Computed values

Calculations on rhombohedral ScBSe3 in R-3c with GGA-PBEsol yield a n_avg (long-wavelength limit, mean over directions) of 3.096.

With DSH, we obtain for rhombohedral zinc silicon nitride (ZnSiN2) in R-3m (+0.5% uniaxial deformation along [11-20]) a calculated band gap of 3.95 eV.

Calculations on trigonal Sn4HfS4Se6 in P3m1 with optB88-vdW yield a cell volume per atom of 25.6 Å^3/atom.

Calculations on rhombohedral ordered InP0.8Sb0.2 in R3m with GGA-PBEsol yield a cell volume per atom of 27.1 Å^3/atom.

Calculations on orthorhombic CsAg2F3 in Immm with GGA-PBEsol (remark: doubtful) yield a hole eff. mass (directional harmonic avg.) of 1.920 m₀.

Calculations on trigonal Mg2Al2Te4Se in P-3m1 (+0.5% uniaxial deformation along [1-100]) with HSE06+D3 (remark: doubtful: the cell may not be fully relaxed; without LO-TO splitting) yield a maximum zone-center phonon frequency (no LO-TO splitting) of 421 1/cm.

Calculations on tetragonal K3AuI2 in I4/mmm with HISS+SOC yield a cell volume per atom of 43.5 Å^3/atom.

Calculations on hexagonal ScTaB4 in P6/mmm with HSE yield a calculated band gap of 0.00 eV.

With r²SCAN, we obtain for tetragonal Mg4AuCu in I422 a density of electronic states g(E) within roughly 0.2 eV on either side of the Fermi level of 0.324 states/eV per atom.

Calculations on rhombohedral Na2LiWO3F3 in R3 with GW (G0W0@PBE) yield a calculated band gap of 7.63 eV.

With r2SCAN+D3(BJ), we obtain for hexagonal BaAlInO4 in P63 an electron effective mass m* of 0.43 m₀.

Calculations on rhombohedral KAl2NbO6 in R3 with OFR2 yield an electron effective mass m* of 2.03 m₀.